DFT results

| Formula | Space group | System | Method | Remark | Result |
|---|---|---|---|---|---|
| GaMnZr2Hf3Sb2 | Amm2, #38 | FM spin arrangement | TPSS | doubtful: it includes the strain energy of another functional's geometry | ΔH_f -0.41 eV atom⁻¹ |
| InAlN2 | Pmc21 | - | DFT-PBEsol | - | isotropic aggregate V_P 7.018 km s⁻¹; v_t (polycrystal) 3.797 km s⁻¹; Debye temperature from elastic wave velocities 540.0 K |
| C6H6BIO2 | P-1, #2 | - | HSE06+D3 | - | computed lowest direct bandgap 4.464 eV |
| U2N2Te | I4/mmm, #139 | [100], [001] shear strain component = +1.8% | PBEsol+SOC | - | net magnetization 0.67 Bohr magnetons per atom |